With HSE06@PBE, we obtain for Mo₄SSe₇ in Pm a theoretical largest spacing between adjacent energy levels near the Fermi level of 1.254 eV and a theoretical occupied-unoccupied gap of 1.254 eV.
With DFT-PBEsol, we obtain for a (10-10) film of MgO (about 14 Å thick) a theoretical band gap of 2.88 eV.